Al3 N4 Y1 [Cm], substitutional Mg impurity at the Al site (Mg_Al), atomically ordered alloy, substitution at the 2a Wyckoff site, 4 neighbouring N atoms, average site–N distance 1.95 Å by DD-RSH-CAM (remark: this charge state isn't settled) → d_NN(Mg–N) at q = +3 2.02 Å, off-center displacement of Mg (charge state +3) 0.82 Å, d_NN(Mg–N) at q = +2 2.01 Å, off-center displacement of Mg (charge state +2) 0.66 Å